Computed values

aluminum nitride (AlN), vacancy-Ge pair (V_{N}–Ge_{Al}), charge -1, spin 1/2, about Cs symmetry, nucleus: Al with 4 N at 1.86 to 1.90 Å, 5.27 Å from the atom with the most spin, mean of 2 alike by hybrid DFT (HSE06) (remark: this charge is never the stable one; rough, as it's sensitive to the k-mesh; the isotropic part lacks core polarization) => ²⁷Al isotropic hyperfine coupling constant 14.8 MHz, ²⁷Al dipolar hyperfine coupling b (A∥ = a_iso + 2b) 1.55 MHz
alpha-alumina, Ga-C pair (Ga_{Al}–C_{O}), charge -1, spin 1/2, about C1 symmetry, nucleus: Al with 5 O at 1.88 to 2.05 Å and 1 C at 1.89 Å, 1.89 Å from the atom with the most spin by hybrid DFT (HSE06) (remark: the isotropic part lacks core polarization) => ²⁷Al isotropic hyperfine coupling constant -19.9 MHz, ²⁷Al dipolar hyperfine coupling b (A∥ = a_iso + 2b) 3.00 MHz
cubic diamond (carbon), C-Al pair (C_{i}–Al_{C}), charge -2, spin 1/2, about Cs symmetry, nucleus: Al with 5 C at 1.80 to 2.04 Å, part of the defect, 2.4 Å from the atom with the most spin by hybrid DFT (HSE06) (remark: the isotropic part lacks core polarization) => ²⁷Al isotropic hyperfine coupling constant 3.56 MHz, ²⁷Al dipolar hyperfine coupling b (A∥ = a_iso + 2b) 0.98 MHz
disilicon dinitride oxide (Si2N2O) (Cmc21, No. 36), B-Al pair (B_{Si}–Al_{Si}), charge +1, spin 3/2, about C1 symmetry, nucleus: Al with 1 O at 1.67 Å and 3 N at 1.79 to 1.90 Å, part of the defect, 1.89 Å from the atom with the most spin by r2SCAN on HSE06 geometries (remark: the isotropic part lacks core polarization) => ²⁷Al isotropic hyperfine coupling constant -16.7 MHz, ²⁷Al dipolar hyperfine coupling b (A∥ = a_iso + 2b) 0.21 MHz
low quartz (silica), Li-Al pair (Li_{i}–Al_{Si}), charge +1, spin 1/2, about C1 symmetry, nucleus: Al with 4 O at 1.67 to 1.82 Å and 1 Li at 2.58 Å, part of the defect, 1.82 Å from the atom with the most spin by DD-PBE0 on HSE06 geometries (remark: HSE06, which gave the structure, may spread the hole too far; the isotropic part lacks core polarization) => ²⁷Al isotropic hyperfine coupling constant -24.8 MHz, ²⁷Al dipolar hyperfine coupling b (A∥ = a_iso + 2b) 1.31 MHz